| formula | symmetry | method | bulk modulus B0 [GPa] | lab value |
|---|---|---|---|---|
| Au3Mg4 | I4/mmm | PET-OMat-S (machine-learned potential) | 63 | - |
| intermetallic ZrTa2Al4 | I4/mmm, No. 139 | SevenNet-0 (machine-learned potential) | 130 | - |
| Sr3Al | P4/mmm | DFT (r2SCAN) | 18 | - |
| Pt7Ge | Fm-3m | DFT (r2SCAN) | 251 | - |
| LaTaP2 | R-3m | AM05 | 127 | - |
| Cd2SnS2Te | P-3m1, No. 164 | PET-OMAD-S (machine-learned potential) | 63 | - |
| CO2 | I-42d | hybrid DFT (HSE06) | 161 | bulk modulus = 114 GPa (V (partially collapsed β-cristobalite), EOS fit to data up to 120 GPa, XRD equation of state) |
| gold silver germanide Au4Ag4Ge | I4/mmm, No. 139 | DFT (r2SCAN) | 119 | - |